crystal  symmetry  system  functional  result
Ag16Al16Te7Se24S  C2  (100) surface  r2SCAN  surface energy 0.37 J/m²
Dy₂Fe₁₇C₃  #166  -  r2SCAN  volume 12.4 Å³ per atom
MnFeGa (010)  #62  -  r2SCAN  surface energy 1.86 J/m²
W₂OsB₂ (031)  #58  -  r2SCAN  work function 4.94 eV